{"compound": "amorphous In-Ga-Zn oxide (In:Ga:Zn = 2:1:1)", "system": "O atom (neighbours Ga at 1.84 Å (which has 4 O), In at 2.10 Å (4 O), In at 2.20 Å (5 O); 2.59 Å from the defect) at an O vacancy holding one H (charge -1; as H on metal; the missing O was bonded to 2 In and 2 Zn; nearest metals Zn at 1.5 Å, Zn at 2.1 Å, In at 2.5 Å, In at 2.5 Å and In at 2.9 Å)", "method": "r²SCAN ΔSCF", "remark": "not checked against measurements; a learned potential made the glass; it may ionize in a larger cell; metals trap two of the electrons, and in HSE06 such forms are almost never as stable as charge +1; includes a lasting rearrangement of the glass; without the cell's charged background, about 0.2 eV higher per unit of positive charge", "O 1s BE shift vs. mean O BE of the defect-free film [eV]": 0.50}
{"compound": "α-quartz SiO2", "space_group": "P3_221, trigonal", "system": "Ga substituting for Si (Ga_Si), charge 0, spin 1/2, about C1 symmetry, nucleus: O with 1 Si at 1.60 Å and 1 Ga at 1.77 Å, 2.79 Å from the atom with the most spin", "method": "r²SCAN on HSE06 geometries", "remark": "HSE06, which gave the structure, may spread the hole too far", "¹⁷O nuclear quadrupole coupling e²Qq/h [MHz]": -4.15, "spin density integrated over the atom's Voronoi cell [electrons]": 0.090}
{"compound": "w-AlN:Sc with Sc at 45.8% of cation sites", "system": "stress-free, one quasi-random Al26Sc22N48 cell", "method": "GGA-PBEsol", "ε_11^S (static, ⊥ c)": 10.63, "static relative permittivity ε_r along c at constant strain": 18.46}
{"compound": "Ir", "space_group": "Fm-3m, cubic", "system": "N at an interstitial site (N_i), most stable site, N next to 4 Ir, N taken from NH3 with release of H2", "method": "RPBE on rescaled r²SCAN geometries", "remark": "the same calculation in r2SCAN missed its lab check on heats of solution", "solution energy without ZPE correction [eV]": 3.96, "solution energy E_sol with r²SCAN ZPE [eV]": 3.60}